First-principles data

1. Br₃Cs [R3̄m, #166], selenium substitutional on bromine (2-fold site), 1 of 24 replaced: HSE06 hybrid DFT total spin moment per cell 1 Bohr magnetons, max. atomic spin moment ms 0.496 Bohr magnetons
2. Fe3SnC [Pm-3m], In substituting for Sn, 1 in 8: DFT-LDA (remark: doubtful) total spin moment per cell 0.000 Bohr magnetons